| Formula | Space group | Functional | Result |
|---|---|---|---|
| Pt6Rh2Nb | P4_2/mnm, no. 136 | r2SCAN | average QTAIM charge of Nb 1.72 e; average QTAIM charge of Rh 0.01 e; average QTAIM charge of Pt -0.29 e |
| Au6Ag2Pd3 | C2/m, no. 12 | r2SCAN | average QTAIM charge of Pd 0.03 e; average QTAIM charge of Ag 0.27 e; average QTAIM charge of Au -0.11 e |